Task: estimate the rev-vdW-DF2 result for Ir in place of one N atom in the top plane of the TiN(100) surface (Ir relaxes off the site) (remark: this method missed its lab check on pure metals; run without spin, though it may be magnetic).
Answer: E_f(Ir_N) with μ_Ir from bulk Ir and μ_N = E(NH3, g) − 3/2 E(H2) 2.68 eV and ΔE_seg (this site minus the equivalent site at 4.3 Å depth) -4.53 eV